{"compound": "Ga4 In1 N5", "space_group": "I4̄", "method": "DFT (PBEsol)", "c13 [GPa]": 140.3, "c33 [GPa]": 248.3, "c44 [GPa]": 132.4, "VRH Poisson's ratio": 0.278, "Vickers hardness (empirical model) [GPa]": 13.86, "isotropic aggregate V_P [km/s]": 6.846}
{"compound": "Cu1 P1 Sr1", "space_group": "P6̄m2", "method": "DFT (r2SCAN)", "c13 [GPa]": 30.91, "c33 [GPa]": 124.4, "c44 [GPa]": 38.89, "VRH Poisson's ratio": 0.220, "isotropic aggregate V_P [km/s]": 5.343, "transverse wave speed c_T in a polycrystalline solid [km/s]": 3.201}
{"compound": "CdCaTe2", "space_group": "P4/mmm", "method": "DFT (PBEsol)", "c13 [GPa]": 24.79, "c33 [GPa]": 87.46, "c44 [GPa]": 13.46, "VRH Poisson's ratio": 0.305, "isotropic aggregate V_P [km/s]": 3.573, "transverse wave speed c_T in a polycrystalline solid [km/s]": 1.893}
{"compound": "LiSrBi", "space_group": "P63/mmc", "method": "DFT (PBEsol)", "c13 [GPa]": 18.61, "c33 [GPa]": 43.48, "c44 [GPa]": 28.72, "median of the optical transition energies [eV]": 2.519, "VRH Poisson's ratio": 0.176, "isotropic aggregate V_P [km/s]": 3.385}
{"compound": "Ga2 La1 Sc1", "space_group": "P4/mmm", "method": "HISS", "c13 [GPa]": 48.66, "c33 [GPa]": 124.5, "c44 [GPa]": 60.72, "VRH Poisson's ratio": 0.250}
{"compound": "Ni1 Pt1 Ru2", "space_group": "P4mm", "method": "DFT (PBEsol)", "c13 [GPa]": 214.5, "c33 [GPa]": 409.4, "c44 [GPa]": 175.7, "Drude plasma energy ħω_p averaged over directions [eV]": 6.864, "intraband plasma frequency ω_p (E ∥ ab) [eV]": 7.357, "Drude plasma energy ħω_p along the c axis [eV]": 5.754}
{"compound": "Bi3 Br1 O4", "space_group": "P4/mmm", "method": "BEEF-vdW", "c13 [GPa]": 26.47, "c33 [GPa]": 69.34, "c44 [GPa]": 17.40, "VRH Poisson's ratio": 0.286, "isotropic aggregate V_P [km/s]": 3.424, "transverse wave speed c_T in a polycrystalline solid [km/s]": 1.875}
{"compound": "Cu1 Hf1 Pd2", "space_group": "I4/mmm", "method": "DFT (PBEsol)", "c13 [GPa]": 149.6, "c33 [GPa]": 277.6, "c44 [GPa]": 89.22, "Drude plasma energy ħω_p averaged over directions [eV]": 4.676, "intraband plasma frequency ω_p (E ∥ ab) [eV]": 4.476, "Drude plasma energy ħω_p along the c axis [eV]": 5.051}
{"compound": "Ba4SSe3", "space_group": "P4/mmm", "method": "DFT (PBEsol)", "c13 [GPa]": 14.58, "c33 [GPa]": 96.20, "c44 [GPa]": 16.00, "VRH Poisson's ratio": 0.263, "isotropic aggregate V_P [km/s]": 3.838, "transverse wave speed c_T in a polycrystalline solid [km/s]": 2.178}
{"compound": "C1 Ga2 S1", "space_group": "I4̄2d", "method": "DFT (PBEsol)", "c13 [GPa]": 84.75, "c33 [GPa]": 170.8, "c44 [GPa]": 89.71, "VRH Poisson's ratio": 0.254, "isotropic aggregate V_P [km/s]": 6.433, "transverse wave speed c_T in a polycrystalline solid [km/s]": 3.694}
{"compound": "Cd3 Mg1 S7 Zn3", "space_group": "R3m", "method": "DFT (PBEsol)", "c13 [GPa]": 45.47, "c33 [GPa]": 118.8, "c44 [GPa]": 18.84, "VRH Poisson's ratio": 0.347, "isotropic aggregate V_P [km/s]": 4.766, "transverse wave speed c_T in a polycrystalline solid [km/s]": 2.304}
{"compound": "Ga2 La1 Y1", "space_group": "P4/mmm", "method": "DFT (PBEsol)", "c13 [GPa]": 52.86, "c33 [GPa]": 93.51, "c44 [GPa]": 50.06, "Drude plasma energy ħω_p averaged over directions [eV]": 3.745, "intraband plasma frequency ω_p (E ∥ ab) [eV]": 4.034, "Drude plasma energy ħω_p along the c axis [eV]": 3.086}